Ba4ZrO6 (space group R-3c, rhombohedral), (11-20) surface plane, 2 Ba termination above 2 O, from the bulk band edges
functional: DFT (r2SCAN)
electron affinity: 0.0 eV

Cs3TiCl6 (space group C2/c, monoclinic), (1 1 1) surface plane, Cs termination above Cs and Cl, from the bulk band edges
functional: r2SCAN+U+rVV10
electron affinity: 2.4 eV